DFT results

Ge2As2Te5 (space group P-3m1) was studied in r²SCAN+D4, where its calculated density equals 6.28 g cm⁻³ and its signed distance to the hull of all other phases (positive above) equals 39 meV per atom. When it is measured, the density is 6.3 g/cm³ (trigonal, X-ray density).
Cd2SnSiP4 (space group I-4) was studied in r2SCAN meta-GGA, where its ε_elec from r2SCAN equals 10.09.